Calculated properties

Q: What does MACE-MPA-0 (machine-learned potential) give for Ca2SiTe4 (Imma) (Imma configuration, 46% heteroatomic pairs)?
A: The formation enthalpy is -0.68 eV per atom.

Task: estimate the GGA-PBEsol result for Ta2O5 (C2/m) (+2.4% [001] uniaxial strain).
Answer: effective mass of electrons 0.72 m_e

Q: What does PET-OMat-S (machine-learned potential) give for Al4Ni2Mn (R-3m)?
A: The bulk modulus B is 123 GPa.

Task: estimate the GGA-PBEsol result for LaN2 (Fm-3m).
Answer: formation enthalpy 0.39 eV per atom